We ran PET-OMAD-S+D3(BJ) (machine-learned potential) on ordered GaP0.5As0.5 (P3m1, trigonal) and found that its C44 is 33.31 GPa, its polycrystalline Poisson's ratio ν (Hill average) is 0.277, its Vickers hardness HV from an empirical formula is 6.156 GPa, its polycrystalline longitudinal sound velocity is 5.184 km/s, its polycrystalline transverse sound velocity is 2.880 km/s and its Debye temperature from elastic constants is 347.7 K.

We ran SevenNet-0+D3(BJ) (machine-learned potential) on Ga4P2AsSb (Pmm2) (+1% biaxial strain in the (100) plane) and found that its strain energy per atom is 1.547 meV/atom and its direction-averaged in-plane stress σip (positive for tension) is 1.111 GPa.

When InGa4AlSb6 (Cm) (+1.5% biaxial strain in the (001) plane) is calculated with PET-OMat-S (machine-learned potential), the atomic volume is 31.7 Å^3/atom.

When ordered In0.5Al0.5As0.5Sb0.5 (Pmm2, orthorhombic) (biaxially strained by +3% in the (100) plane) is calculated with PBE+D4, the calculated band-gap energy is 0.00 eV.

When Al4PAs2Sb (Pmm2) is calculated with DFT (PBEsol), the maximum first-shell P–neighbour separation r_max is 2.415 Å.

When YLuO3 (P6_3/mmc, hexagonal) is calculated with DFT (PBE), the ΔEf is -3.59 eV/atom.

We ran DFT (PBE) on L10 NiFe (biaxially strained by +0.5% in the (001) plane) and found that its net magnetization is 1.63 μB per atom. Experiment gives unstrained Fe0.5Ni0.5 (alloy, Fm-3m) a saturation moment per atom of 1.56 μB (single crystal, 300 K, disordered, volume magnetization).

We ran HSE06@PBE on ordered W0.5Mo0.5Te2 (P-6m2, hexagonal) and found that its calculated band-gap energy is 1.14 eV.

When CsAuO (Cmcm, orthorhombic) is calculated with MACE-MPA-0 (machine-learned potential) (remark: doubtful: it relaxed to a cell whose proportions differ from the given one's by over 8%), the ΔEf is -0.90 eV/atom.

We ran RPBE on Mg3P2 (Ia-3) (remark: doubtful: it includes the strain energy of another functional's geometry) and found that its ΔEf is -0.66 eV/atom. Experiment gives Mg3P2 (Ia-3) a formation enthalpy of -464.42 kJ/mol (298 K).

We ran PBE+D3(BJ) on Li6NBr3 (C2/m, monoclinic) (remark: doubtful: it includes the strain energy of another functional's geometry) and found that its relative energy vs. the I4/m polymorph is 16.44 meV/atom.

We ran DFT (PBEsol) on CaMnBi2 (P4/nmm) (+3.6% biaxial strain in the (100) plane, other dimensions held) (remark: doubtful) and found that its strain energy per atom is 16.18 meV/atom.

When a sheet of HfNBr is calculated with revPBE, the CBM depth below vacuum is 4.18 eV.

We ran DFT (r2SCAN) on B2 CsI (pressurized to 4 GPa) and found that its lattice parameter a is 4.320 Å, its density ρ is 5.349 g/cc, its ⟨dNN⟩ is 3.742 Å, its shortest Cs–neighbor distance in the first coordination shell is 3.742 Å, its maximum first-shell Cs–neighbour separation r_max is 3.742 Å and its volume change is -17.88 %. Measurements on CsI (CsCl structure, Pm-3m) at ambient pressure find a = 4.568 Å (299 K). Measurements on CsI (Pm-3m) at ambient pressure find a density of 4.51 g/cm³ (298 K, unactivated).

When ordered Ge0.75Si0.25 (P6_3mc, hexagonal) (biaxially strained by -1.6% in the (0001) plane) is calculated with Tersoff (force field), the atomic volume is 21.4 Å^3/atom.

When HfWCo2 (P4/mmm, tetragonal) is calculated with DFT (PBE), the average DOS within approximately ±0.2 eV of the Fermi level is 0.946 states/eV per atom and the average band velocity magnitude at EF is 3.022 10⁵ m/s.

When SrSc2SnO6 (R32) is calculated with DFT (LDA), the electron effective mass m* is 0.40 m0.

When NaInBr4 (P3m1, trigonal) is calculated with DFT (LDA), the ΔEf is -1.14 eV/atom.

We ran DFT (PBE) on B20 CoSi (P213) and found that its lattice parameter a is 4.441 Å, its density ρ is 6.598 g/cc and its ⟨dNN⟩ is 2.323 Å. Experimentally, it has a = 4.438 Å (B20 (FeSi type)) and a density of 6.5 g/cm³ (B20).

When B4N3P (P3m1, trigonal) is calculated with PBE+D3(BJ) (remark: doubtful: the cell may not be fully relaxed), the cell length c is 32.59 Å and the density ρ is 2.111 g/cc.

We ran DFT (r2SCAN) on MnP-type FeP (Pnma) and found that its largest single-site spin moment (m_max) is 1.174 Bohr magnetons. In the lab, it shows an ordered moment of 0.37 μB (for Fe, 4.2 K, Fe II site).

We ran DFT (PBE) on HfZr2Ni3 (Amm2, orthorhombic) (+2.4% strain applied along the [100] axis) and found that its maximum first-shell Zr–neighbour separation r_max is 2.746 Å and its mean lateral strain ε_lat is -0.933 %.

When ordered Cd0.25Zn0.75O (P-4m2, tetragonal) is calculated with DFT (r2SCAN), the ΔEf is -1.52 eV/atom.

When MnFeCoNi (Pmm2, orthorhombic) is calculated with PET-OMat-S (machine-learned potential), the atomic volume is 10.7 Å^3/atom.